r2SCAN+rVV10 run on cobalt nitride (Co2N) (Pnnm), +0.8% (001) biaxial strain finished: density of electronic states g(E) within roughly 0.2 eV on either side of the Fermi level = 0.789 states/eV per atom, E_strained − E_unstrained = 1.452 meV/atom, ⟨σ∥⟩ (tension positive) = 3.324 GPa
HLE17 run on Hf2IrCu intermetallic (Fm-3m) finished: density of electronic states g(E) within roughly 0.2 eV on either side of the Fermi level = 0.801 states/eV per atom, mean carrier speed at the Fermi energy = 3.677 10⁵ m/s
PBEsol run on ordered Si0.5Sn0.5 (P3m1), +2.4% biaxial strain in (10-10), no Poisson relaxation finished: density of electronic states g(E) within roughly 0.2 eV on either side of the Fermi level = 0.192 states/eV per atom, intraband plasma frequency ωp (isotropic average) = 2.194 eV, direction-averaged ρλ = 57.67 10⁻¹⁶ Ω m², E_strained − E_unstrained = 12.14 meV/atom, ⟨σ∥⟩ (tension positive) = 2.922 GPa
PBEsol run on titanium gallium germanide (Ti2GaGe3) (Amm2) finished: density of electronic states g(E) within roughly 0.2 eV on either side of the Fermi level = 0.315 states/eV per atom, Hill-averaged shear modulus GH = 89.27 GPa, Young's modulus E in the Hill approximation = 215.2 GPa, ν (Hill average) = 0.206, longitudinal acoustic velocity (polycrystalline average) = 5.938 km s⁻¹, polycrystalline transverse sound velocity = 3.615 km s⁻¹
BEEF-vdW run on MgRh2Al intermetallic (P4/mmm) finished: density of electronic states g(E) within roughly 0.2 eV on either side of the Fermi level = 0.319 states/eV per atom, mean carrier speed at the Fermi energy = 6.787 10⁵ m/s
PBEsol run on tantalum tungsten silicide (Ta3WSi2) (Fmm2) finished: density of electronic states g(E) within roughly 0.2 eV on either side of the Fermi level = 0.733 states/eV per atom, intraband plasma frequency ωp (isotropic average) = 3.977 eV, direction-averaged ρλ = 12.47 10⁻¹⁶ Ω m²
r²SCAN run on ScAgAl intermetallic (P-6m2) finished: density of electronic states g(E) within roughly 0.2 eV on either side of the Fermi level = 0.705 states/eV per atom, mean carrier speed at the Fermi energy = 4.348 10⁵ m/s, intraband plasma frequency ωp (isotropic average) = 4.962 eV, bare in-plane plasma frequency ωp,ab = 4.111 eV, unscreened plasma frequency along c = 6.330 eV, direction-averaged ρλ = 10.73 10⁻¹⁶ Ω m²
r²SCAN run on ZrWIr6 (P4/mmm), on the lattice of TaWIr6 finished: density of electronic states g(E) within roughly 0.2 eV on either side of the Fermi level = 0.332 states/eV per atom
PBEsol run on zirconium cadmium nitride (Zr2CdN) (Cmcm) finished: density of electronic states g(E) within roughly 0.2 eV on either side of the Fermi level = 0.535 states/eV per atom
MS0 run on Pt2NiRu5 intermetallic (I4/mmm) finished: density of electronic states g(E) within roughly 0.2 eV on either side of the Fermi level = 1.062 states/eV per atom
HSE06 run on NbWCN (Pm) finished: density of electronic states g(E) within roughly 0.2 eV on either side of the Fermi level = 0.056 states/eV per atom
SOGGA run on AlB2-type HfB2 (P6/mmm), +2% uniaxial strain along [1-100] finished: density of electronic states g(E) within roughly 0.2 eV on either side of the Fermi level = 0.098 states/eV per atom, E_strained − E_unstrained = 6.868 meV/atom, uniaxial stress (tension positive) = 11.26 GPa